formula	space group	case	theory	remark	formation enthalpy [eV per atom]
rhombohedral Cs2ZnSeSO6	R-3m	R-3m order with 0% unlike pairs	MACE-MPA-0 (machine-learned potential)	-	-1.53
tetragonal PtFeCo	I4mm	-	r²SCAN	doubtful: it includes the strain energy of another functional's geometry	-0.19